Calculated properties

With r²SCAN+rVV10, we obtain for trigonal IrTe$_{2}$ (P$\bar{3}$m1) an energy of the cheapest swap of two unlike atoms of 3.27 eV.
With r2SCAN, we obtain for löllingite-type RuAs$_{2}$ (elements: metals) an energy of the cheapest swap of two unlike atoms of 5.72 eV.
With HSE06, we obtain for karrooite (MgTi2O5) (Cmcm) (elements: metals) an energy of the cheapest swap of two unlike atoms of 0.50 eV.
With r2SCAN, we obtain for monoclinic Sr$_{21}$Sm$_{2}$O$_{24}$ (P2/m) (elements: metals) an energy of the cheapest swap of two unlike atoms of 0.10 eV.
With r2SCAN, we obtain for hexagonal Nb$_{2}$Be$_{17}$ (P6$_{3}$/mmc) an energy of the cheapest swap of two unlike atoms of 3.66 eV.
Calculations on orthorhombic Ag$_{3}$VSe$_{4}$ (Pmn2$_{1}$) (elements: metals) with r²SCAN+rVV10 yield an energy of the cheapest swap of two unlike atoms of 2.27 eV.
With r2SCAN, we obtain for tetragonal FeAlSi (I4mm) (elements: metals) an energy of the cheapest swap of two unlike atoms of 0.15 eV.
Calculations on orthorhombic MgRe$_{2}$N$_{4}$ (Pnnm) (elements: metals) with r²SCAN+rVV10 yield an energy of the cheapest swap of two unlike atoms of 7.46 eV.
With r2SCAN, we obtain for rhombohedral RbHfAsSe (R3m) (elements: metals) an energy of the cheapest swap of two unlike atoms of 4.05 eV.
With r2SCAN, we obtain for tetragonal Fe$_{8}$Co$_{11}$Ge$_{4}$ (P$\bar{4}$2m) (elements: metals) an energy of the cheapest swap of two unlike atoms of 0.40 eV.
With r²SCAN+rVV10, we obtain for rhombohedral Nd$_{3}$Cu$_{3}$Sb$_{4}$ (R3m) an energy of the cheapest swap of two unlike atoms of 1.17 eV.
Calculations on tetragonal SrMgSi (P4/nmm) (elements: metals) with r2SCAN yield an energy of the cheapest swap of two unlike atoms of 2.51 eV.
Calculations on tetragonal ScMnP (P4/nmm) with r2SCAN yield an energy of the cheapest swap of two unlike atoms of 1.73 eV.
Calculations on BaAu2SnS4 (C2221) (elements: metals) with r2SCAN yield an energy of the cheapest swap of two unlike atoms of 1.80 eV.
With r2SCAN, we obtain for orthorhombic IrSiP (Pmn2$_{1}$) (elements: metals) an energy of the cheapest swap of two unlike atoms of 4.32 eV.
With r2SCAN, we obtain for Ni2Cd3Ge (Fd-3m) (elements: metals) an energy of the cheapest swap of two unlike atoms of 1.39 eV.
Calculations on HfFe2B4 (Immm) (elements: metals) with r2SCAN yield an energy of the cheapest swap of two unlike atoms of 2.28 eV.
Calculations on monoclinic RbNbSe$_{2}$ (P2$_{1}$/m) with r²SCAN+rVV10 yield an energy of the cheapest swap of two unlike atoms of 4.59 eV.
Calculations on tetragonal HfPt$_{5}$Al$_{2}$ (I4/mmm) (elements: metals) with r2SCAN yield an energy of the cheapest swap of two unlike atoms of 1.87 eV.
With r2SCAN, we obtain for cubic MnFeSb (F$\bar{4}$3m) (elements: metals) an energy of the cheapest swap of two unlike atoms of 0.47 eV.
With r2SCAN, we obtain for marcasite-type RuSb$_{2}$ (elements: metals) an energy of the cheapest swap of two unlike atoms of 5.20 eV.
Calculations on NaScSnO4 (P21/c) (elements: metals) with r2SCAN yield an energy of the cheapest swap of two unlike atoms of -0.08 eV.
Calculations on orthorhombic HfMnP (Pnma) (elements: metals) with r2SCAN yield an energy of the cheapest swap of two unlike atoms of 2.85 eV.
Calculations on Sc2TeS2 (Immm) with r2SCAN (remark: another defect is cheaper) yield an energy of the cheapest swap of two unlike atoms of 3.07 eV.
With r2SCAN, we obtain for orthorhombic YPd (Cmcm) (elements: metals) (remark: another defect is cheaper) an energy of the cheapest swap of two unlike atoms of 4.89 eV.
With r²SCAN+rVV10, we obtain for hexagonal KNbTe$_{2}$ (P6$_{3}$/mmc) (elements: metals) an energy of the cheapest swap of two unlike atoms of 4.55 eV.
Calculations on cubic PtCu$_{7}$ (Fm$\bar{3}$m) with r2SCAN yield an energy of the cheapest swap of two unlike atoms of 0.14 eV.
With r2SCAN, we obtain for rhombohedral YScBe7 (R-3m) (elements: metals) an energy of the cheapest swap of two unlike atoms of 0.44 eV.
Calculations on Co2HfSi (Fm-3m) (elements: metals) with r2SCAN yield an energy of the cheapest swap of two unlike atoms of 2.77 eV.
Calculations on cubic ZrFeSb (F$\bar{4}$3m) (elements: metals) with r2SCAN (remark: another defect is cheaper) yield an energy of the cheapest swap of two unlike atoms of 4.25 eV.